Calculated properties

[GGA-PBEsol] ordered In0.25Ga0.25Al0.5Sb in P-4m2: single-crystal elastic constant C13 = 38.02 GPa, single-crystal elastic constant C33 = 74.80 GPa, single-crystal elastic constant C44 = 34.20 GPa, νH = 0.273, empirically estimated Vickers hardness = 4.081 GPa, polycrystalline longitudinal elastic wave velocity vl = 4.171 km s⁻¹
[rev-vdW-DF2] LiBaSb in P-6m2: single-crystal elastic constant C13 = 11.72 GPa, single-crystal elastic constant C33 = 62.54 GPa, single-crystal elastic constant C44 = 16.84 GPa, νH = 0.214, polycrystalline longitudinal elastic wave velocity vl = 3.581 km s⁻¹, shear sound speed (polycrystalline) = 2.159 km s⁻¹
[GGA-PBEsol] CdAgLaAs2 in P3m1: single-crystal elastic constant C13 = 46.77 GPa, single-crystal elastic constant C33 = 114.3 GPa, single-crystal elastic constant C44 = 16.00 GPa, νH = 0.331, polycrystalline longitudinal elastic wave velocity vl = 3.917 km s⁻¹, shear sound speed (polycrystalline) = 1.971 km s⁻¹
[HISS] FrScSe2 in R-3m: single-crystal elastic constant C13 = 24.04 GPa, single-crystal elastic constant C33 = 95.10 GPa, single-crystal elastic constant C44 = 26.19 GPa, νH = 0.246, polycrystalline longitudinal elastic wave velocity vl = 3.659 km s⁻¹, shear sound speed (polycrystalline) = 2.123 km s⁻¹
[GGA-PBEsol] CdPbSSe in P3m1: single-crystal elastic constant C13 = 36.69 GPa, single-crystal elastic constant C33 = 75.29 GPa, single-crystal elastic constant C44 = 14.06 GPa, νH = 0.351, polycrystalline longitudinal elastic wave velocity vl = 3.301 km s⁻¹, shear sound speed (polycrystalline) = 1.582 km s⁻¹
[GGA-PBEsol] K2RbH2F in I4/mmm: single-crystal elastic constant C13 = 7.94 GPa, single-crystal elastic constant C33 = 39.19 GPa, single-crystal elastic constant C44 = 10.24 GPa, νH = 0.233, polycrystalline longitudinal elastic wave velocity vl = 3.896 km s⁻¹, shear sound speed (polycrystalline) = 2.299 km s⁻¹
[GGA-PBEsol] AgPN2 in I-42d: single-crystal elastic constant C13 = 165.0 GPa, single-crystal elastic constant C33 = 274.0 GPa, single-crystal elastic constant C44 = 104.7 GPa, νH = 0.317, polycrystalline longitudinal elastic wave velocity vl = 6.978 km s⁻¹, shear sound speed (polycrystalline) = 3.614 km s⁻¹
[GGA-PBEsol] ordered Mg0.2Zn0.8S0.8Se0.2 in R3m: single-crystal elastic constant C13 = 42.53 GPa, single-crystal elastic constant C33 = 132.4 GPa, single-crystal elastic constant C44 = 21.52 GPa, νH = 0.325, polycrystalline longitudinal elastic wave velocity vl = 5.177 km s⁻¹, shear sound speed (polycrystalline) = 2.639 km s⁻¹